Computed values

[r²SCAN+rVV10] CuHgSbSe3 in P213: calculated E_g^dir = 1.18 eV
[hybrid DFT (HSE06)] Na4CdO3 in Imm2: calculated E_g^dir = 2.65 eV, calculated E_g^SOC = 2.62 eV
[hybrid DFT (HSE06)] O6Sr2TaW in No. 87: calculated E_g^dir = 1.23 eV
[r²SCAN+rVV10] MoO6SbSc in No. 2: calculated E_g^dir = 2.60 eV